Fe2 Pd1 Pt1 [No. 47] | rSCAN | net magnetization 1.80 μ_B/atom
MgMnSe2 [P-4m2], -1% biaxial strain in the (001) plane | PBEsol+SOC | net magnetization 1.25 μ_B/atom
Mn3Ga [P63/mmc] | HSE06 | net magnetization 2.49 μ_B/atom [expt.: Mn3Ga (tetragonal D0_22, I4/mmm): saturation moment per atom 0.25 μB (approximate value)]
C2 Cr1 Hf4 N3 [No. 107] | AM05 (remark: not the ground state) | net magnetization 0.20 μ_B/atom
Co4 Ni2 Pd5 Pt1 [No. 1], P1 ordering, 25% unlike pairs | r2SCAN+rVV10 | net magnetization 0.97 μ_B/atom
ScV3CoO8 [Cc] | PBE+U | net magnetization 0.08 μ_B/atom
CaV3O8 [P21/m] | HLE16 | net magnetization 0.08 μ_B/atom
Co3 Ni1 Ru3 [No. 107] | HSE06 (remark: doubtful: the run may have ended in a false, metastable or unconverged electronic or spin state) | net magnetization 1.39 μ_B/atom
Ti2Pd5Cu [I4/mmm] | GAM | net magnetization 0.16 μ_B/atom
Bi1 Cr1 O3 [No. 221] | N12 | net magnetization 0.00 μ_B/atom [expt.: Bi1 Cr1 O3 (C2/c): saturation moment per atom 0.01 μB (in a saturating field, approximate weak net moment of antiferromagnet, below 120 K)]
Co3 Ga6 Ni2 Rh1 [No. 139], ε_biax = -1.5% in the (110) plane | PBEsol | net magnetization 0.08 μ_B/atom
Ag14 Co1 Rh1 [No. 65] | PBEsol | net magnetization 0.10 μ_B/atom
CrWN2 [Cm], -1.5% biaxial strain in the (001) plane | TM | net magnetization 0.00 μ_B/atom
Mo1 S2 Se4 V2 [No. 156] | r²SCAN | net magnetization 0.22 μ_B/atom
MnN [I4/mmm], +2% biaxial strain in the (001) plane, other dimensions held | r²SCAN | net magnetization 0.00 μ_B/atom
Co4 Pt1 Ti5 [No. 123] | r2SCAN+rVV10 | net magnetization 0.33 μ_B/atom
Fe1 Ir4 [No. 12], ε_biax = -2% in the (001) plane | PBEsol | net magnetization 0.00 μ_B/atom
hexagonal close-packed nickel, uniaxial [0001] strain of +3% | PBEsol (remark: doubtful) | net magnetization 0.62 μ_B/atom [expt.: unstrained Ni (fcc, Fm-3m): saturation moment per atom 0.606 μB (0 K)]
SnTaVS6 [P-31m] | TM (remark: not the ground state) | net magnetization 0.12 μ_B/atom
Ba5 Ni1 O15 V4 [No. 65] | r²SCAN | net magnetization 0.16 μ_B/atom
MnSn2 (manganese distannide) [No. 123] | TM (remark: not the ground state) | net magnetization 1.03 μ_B/atom
Co7 Rh1 [No. 187], ε_biax = -2.4% in the (11-20) plane | r²SCAN | net magnetization 1.69 μ_B/atom
Fe13Ga3 [Amm2], at 5 GPa | TASK | net magnetization 2.18 μ_B/atom
Fe3 Nb1 Ta2 [No. 123] | LDA | net magnetization 0.41 μ_B/atom